formula	case	theory	remark	common logarithm of the uptake rate on Cl-terminated SiGe normalized to that on Al2O3 (lower limit, 400 °C)	common logarithm of the uptake rate on Cl-terminated SiGe normalized to that on Al2O3 (lower limit, 500 °C)	common logarithm of the uptake rate on Cl-terminated SiGe normalized to that on Al2O3 (lower limit, 600 °C)	upper bound on log10 of the uptake rate ratio of Cl-terminated SiGe to Al2O3 at 400 °C	upper bound on log10 of the uptake rate ratio of Cl-terminated SiGe to Al2O3 at 500 °C	upper bound on log10 of the uptake rate ratio of Cl-terminated SiGe to Al2O3 at 600 °C
Si0.5Ge0.5(100)-(2×1), with one Cl on each dimer atom versus amorphous Al2O3 with 7.2 OH per nm²	initial uptake of SiH2Cl2 with no inhibitor, precursor at 10 Pa	transition-state theory on ωB97M-V//r²SCAN+rVV10 (no better than guessing on published processes)	r2SCAN+rVV10 missed its lab check on sticking probabilities; first steps on ideal surfaces, not a film's selectivity; one patch of a glass that a learned potential made; the limits are for a further step that takes 1 s or no time; the slab has a lower form; this approach missed its lab check on selectivity; uptake on Al2O3 may be too high; uptake on Cl-terminated SiGe may be too low	-26.0	-24.8	-23.7	-13.1	-11.8	-10.7